First-principles data

Calculations on amorphous-phase RhSi (melt-and-quench method) with PBEsol (remark: not fully relaxed; a learned potential made the glass) yield a representative Rh-to-nearest-Rh distance of 2.80 Å, a typical d(Rh–nearest Si) of 2.35 Å and a representative Si-to-nearest-Si distance of 2.60 Å.